* LiBeN [P21/c], self-trapped hole: r²SCAN trapping energy 0.07 eV, level above valence band 0.99 eV, distortion energy 0.92 eV
* hexagonal Ca10Pt7Si3 (0001) [P6_3/mcm], outermost layer 2 Ca, subsurface 3 Pt: r²SCAN work function 2.64 eV
* orthorhombic rubidium cadmium chloride (RbCdCl3) [Pnma], thulium at the cadmium position: r2SCAN+rVV10 with HSE06 band edges (remark: further charges may be stable) zero phonon line (hole capture at charge 0) 3.99 eV, relaxation energy (hole capture at charge 0) 1.31 eV, mean phonon energy (hole capture at charge 0) 21 meV, lower bound on the Huang Rhys factor (hole capture at charge 0) 61.1, classical barrier to nonradiative capture (hole capture at charge 0) 1.38 eV, emission peak if radiative (hole capture at charge 0) 2.68 eV
* hexagonal CuGeTm (10-12) [P6_3/mmc], outermost layer CuGe, subsurface 2 Tm: r²SCAN outer atoms move out from slab middle (Ge) -0.24 Å, outer atoms move out from slab middle (Cu) -0.67 Å